DFT results

Formula & Symmetry & Case & Theory & Remark & Result \\
\hline
KB2TaO6 & R-3, No. 148 & - & r²SCAN & - & theoretical smallest direct gap 3.976 eV \\
gold silver tin antimonide (Au2Ag2SnSb) & R3m, No. 160 & - & PBEsol & - & bulk modulus B 87 GPa \\
LuCoPO & P4/nmm, No. 129 & - & PBEsol & - & V/N 13.4 Å^3/atom \\
TiCrNiAl & F-43m & - & r2SCAN+rVV10 & - & total magnetic moment per atom 1.27 μ_B/atom \\
nickel tin fluoride (NiSnF6) & R-3, No. 148 & -2% uniaxial strain along [0001] & PBEsol+DMFT & - & largest persistent d-electron local moment in the paramagnet 1.930 μB; largest equal-time local magnetic moment of any d shell 1.948 μB \\
Sc-Mn-Fe compound Sc2Mn3Fe & R-3m, No. 166 & - & SevenNet-0 (machine-learned potential) & without LO-TO splitting & highest phonon wavenumber at q = 0 (without LO–TO splitting) 302 1/cm \\
Sc-Ir-Ru-Tl compound Sc3IrRuTl & I4/mmm, No. 139 & - & vdW-DF & - & density of states within about 0.4 eV of the Fermi energy 0.400 states/eV per atom \\
Ta-Cr compound Ta5Cr & P-3m1, No. 164 & - & MS-PBEl & - & density of states within about 0.2 eV of the Fermi energy 1.129 states/eV per atom \\
InSbO3 & R3m, No. 160 & at 4.5 GPa & r²SCAN & - & ε(0) 9.4 \\
YSAt & P21/m & on the lattice of BiSAt & HLE16 & - & mean high-frequency relative permittivity 3.860; isotropically averaged refractive index n(λ → ∞) 1.965 \\
SnPtS2Te2 & P3m1, No. 156 & +2% biaxial strain in the (0001) plane & r2SCAN+D3(BJ) & without LO-TO splitting & highest phonon wavenumber at q = 0 (without LO–TO splitting) 287 1/cm \\
Si3C & P-4m2, No. 115 & +1.6% biaxial strain in the (001) plane & M06-SX & - & theoretical bandgap 0.00 eV \\
CaSn2 & Fd-3m & - & HSE06 & - & V/N 28.9 Å^3/atom \\
SrScIn & P4/nmm & - & r²SCAN & - & density of states within about 0.2 eV of the Fermi energy 0.337 states/eV per atom \\
Cu-Au-Ag compound Cu3AuAg8 & C2/m, No. 12 & - & EAM (force field) & - & V/N 15.9 Å^3/atom \\
ε-Ag3Sn & Pmmn & +1.5% uniaxial strain along [010] & HSE06 & without LO-TO splitting & highest phonon wavenumber at q = 0 (without LO–TO splitting) 155 1/cm \\